{"formula": "MnRh5", "sg": "P4/mmm", "xc": "DFT-r2SCAN", "maximum spin moment within an atomic sphere [μB]": 3.61}
{"formula": "AgUNbO6", "sg": "P-31c", "xc": "r2SCAN shifted to the HSE06 gap", "real part of the refractive index at 589 nm with the electric field perpendicular to c": 2.48, "refractive index along the c axis at 589 nm": 2.18}